First-principles data

Sb₂Te₃, recoil event initiated on the tellurium sublattice, tetradymite structure, bonded to 6 Sb, 140-atom cell at 0 K, at r2SCAN+rVV10's lattice, kicked about 3° off [11-20], 45° from pointing at a bonded neighbour, on a line that passes 0.2 Å from the Te atom 4.3 Å ahead by r²SCAN molecular dynamics -> maximum kinetic energy of any atom other than the PKA at a recoil energy of 6.91 eV 0.9 eV, maximum kinetic energy of any atom other than the PKA at a recoil energy of 9.95 eV 1.7 eV, maximum kinetic energy of any atom other than the PKA at a recoil energy of 11.9 eV 2.9 eV, maximum kinetic energy of any atom other than the PKA at a recoil energy of 14.3 eV 4.7 eV, maximum kinetic energy of any atom other than the PKA at a recoil energy of 17.2 eV 7.2 eV, maximum kinetic energy of any atom other than the PKA at a recoil energy of 20.6 eV 10.3 eV